First-principles data

[r2SCAN on r2SCAN+rVV10 geometries] pristine p(2×2)-reconstructed Si(100) with buckled dimers, F atom (bonded to Ta; F-Ta 1.83 Å) of intact adsorbed TaF5, adsorbed at an areal density of 0.85/nm² (remark: partly dissociated, with a bond stretched by over 18%): Bader atomic charge q(F) in the electronic ground state = -0.60 e
[r2SCAN on r2SCAN+rVV10 geometries] low-cristobalite SiO2 (101) facet terminated by single silanols at 4.9/nm², F atom (bonded to Al; accepting an H bond from O; one of 2 alike) of intact adsorbed AlF3, adsorbed at an areal density of 0.61/nm²: Bader atomic charge q(F) in the electronic ground state = -0.84 e, Bader charge of F with the core hole (hole charge included) = 0.01 e, change in adsorbate Bader electron population from the ground state to the core-hole state (overestimates electron transfer) = 0.09
[r2SCAN on r2SCAN+rVV10 geometries] fluorinated α-Al2O3(0001) surface with 15.3 bridging F atoms per nm², surface F atom (bonded to 2 Al; level with the surface's top heavy atom; one of 21 alike): Bader atomic charge q(F) in the electronic ground state = -0.86 e, Bader charge of F with the core hole (hole charge included) = -0.03 e
[r2SCAN on r2SCAN+rVV10 geometries] clean (-111)-oriented monoclinic HfO2 surface, F atom (in F5W; bonded to W; F-W 1.86 Å; one of 2 alike) of reacted WF6 (split into F5W (on Hf and O) and F (on Hf)), adsorbed at an areal density of 0.76/nm² (remark: other products may be lower): Bader atomic charge q(F) in the electronic ground state = -0.58 e, Bader charge of F with the core hole (hole charge included) = 0.06 e, change in adsorbate Bader electron population from the ground state to the core-hole state (overestimates electron transfer) = 0.34